Simulation summary

compound & space group & case & method & result \\
\hline
MgCo7Pd24 & Pm-3m, #221 & - & r2SCAN meta-GGA & ρ 10.84 g/cm³; signed distance to the hull of all other phases (positive above) 35 meV per atom; cohesion energy 4.21 eV atom⁻¹; density of states at the Fermi level 1.13 per eV per atom \\
CsSm2CuSe4 & Cmcm, #63 & gap: HSE06, wavelength: 589, thickness: 500 & r2SCAN with independent particles and HSE06's gap & α(589 nm) 0.90 per μm; photovoltaic efficiency limit for an absorber thickness of 500 nm 13.1 %; ε∞ (IPA) 6.26 \\
InGeS3 & P-31m & - & G0W0@r2SCAN (with r2SCAN's spin-orbit coupling added) & calculated G0W0+SOC direct band gap 2.81 eV; calculated direct QP gap minus fundamental QP gap (G_0W_0, SOC included) 0.64 eV \\
LaAu(010) surface & Cmcm, #63 & - & r2SCAN meta-GGA & WF 2.72 eV \\
Ba3Fe2O6 & I4/mmm, #139 & - & r2SCAN+rVV10 & net magnetic moment μ 0.00 μB/atom \\
SrAlAs & Pnma, #62 & - & r2SCAN meta-GGA & atomic volume 26.2 Å³/atom \\
ZrTiCu & I4mm, #107 & - & r2SCAN meta-GGA & E_form -0.11 eV atom⁻¹ \\
Sr3Mg4Ge4 & Immm, #71 & - & r2SCAN meta-GGA & mean energy for a set of vacant lattice sites 1.00 eV \\